Computed values

Task: estimate the DFT (r2SCAN) result for an Al-on-Zn substitution (Al_Zn) (site 1 of 4) in Zn9AgIr2 [P4/mmm] (1 in every 36 substituted).
Answer: substitution energy 0.09 eV

Q: What does MS-B86bl give for a Na-on-Nb substitution (Na_Nb) in Rh3Nb [Pm-3m] (x_Na = 25%)?
A: The near-Fermi-level density of states (DOS, window half-width ≈ 0.4 eV) is 0.798 states/eV per atom.

Q: What does rev-vdW-DF2 give for a Ge-on-B substitution (Ge_B) in SrLiBO3 [P2_1/c] (1 in every 4 substituted) (remark: doubtful: it includes the strain energy of another functional's geometry)?
A: The substitution energy is 4.58 eV.

Q: What does r2SCAN+rVV10 give for ZnAu2Mn [Fm-3m]?
A: The mean atomic volume is 15.8 Å^3/atom.